Calculated properties

Formula; Space group; Functional; Result
Sr2Zn7F18; P-1, no. 2; DFT (r2SCAN); "electron effective mass at 12° from [101] 0.51 m_0; electron mass transverse to that direction 0.49 m_0"
Ti8CoSb2; C2/m, no. 12; DFT (r2SCAN); highest spin moment in any atom-centred sphere 1.49 μB